First-principles data

Compound & Space group & Method & Remark & Energy of mixing ΔE$_{mix}$ (reference states: SnBiSbS$_4$ and GeBiSbS$_4$, both in space group R3m) [meV per atom] \\
\hline
SnGeBi2Sb2S8 & R3m & LDA & doubtful: it includes the strain energy of another functional's geometry & 1.374 \\